[SevenNet-0 (machine-learned potential)] Ta6O (C2/m, monoclinic), +2.4% equibiaxial strain in (001), other strain components zero (remark: without LO-TO splitting): highest optical phonon frequency at Γ = 418 cm^-1